DFT results

* PdC (#2): r2SCAN+rVV10 cell volume per atom 11.9 Å³ per atom
* MgAuAs (Pnma), (010) surface: r2SCAN+rVV10 surface energy σ 0.44 J/m²
* Ni2CrO5 (#141), (114) slab: r2SCAN+U (remark: may be polar) surface energy σ 0.96 J/m²
* ordered BaTe0.2S0.8 (#87): derived from the RPA on formation and cohesion (on r2SCAN's orbitals) negative of the RPA specific enthalpy of formation 2.385 kJ/g